First-principles data

- rhombohedral Sb$_{2}$Se$_{2}$Te (R$\bar{3}$m), +2% biaxial strain in the (0001) plane, other dimensions held: DFT (LDA) lowest optical phonon at the zone centre (negative if imaginary) 56.09 cm⁻¹
- tetragonal GaBSb$_{2}$ (P$\bar{4}$m2): optB88-vdW lowest optical phonon at the zone centre (negative if imaginary) 57.78 cm⁻¹
- cubic PtCo$_{3}$Fe$_{4}$ (Im$\bar{3}$m): DFT-PBEsol lowest optical phonon at the zone centre (negative if imaginary) -44.12 cm⁻¹
- monoclinic PtCo$_{2}$Fe (P2/m): SevenNet-l3i5 (machine-learned potential) lowest optical phonon at the zone centre (negative if imaginary) -31.15 cm⁻¹